Calculated properties

At the r2SCAN on HSE06 geometries level, the F-N pair (F_C–N_C) in 4H-SiC (4H polytype, charge -1, spin 1/2, on the hexagonal site of C and the quasi-cubic site of C, about C1 symmetry, nucleus: C with 4 Si at 1.85 to 1.92 Å, 3.68 Å from the atom with the most spin) (remark: in a test radical the isotropic part was over 25% off the all-electron value) shows an isotropic ¹³C hyperfine coupling constant of 22.2 MHz and a ¹³C anisotropic hyperfine parameter b (A∥ = a + 2b) of 2.24 MHz.

According to r2SCAN on HSE06 geometries, a substitutional Cu impurity in diamond (C) (charge -2, spin 1/2, about Cs symmetry, nucleus: C with 3 C at 1.49 to 1.50 Å and 1 Cu at 1.79 Å, 1.79 Å from the atom with the most spin) (remark: in a test radical the isotropic part was over 25% off the all-electron value) has an isotropic ¹³C hyperfine coupling constant of 97.3 MHz and a ¹³C anisotropic hyperfine parameter b (A∥ = a + 2b) of 36.1 MHz.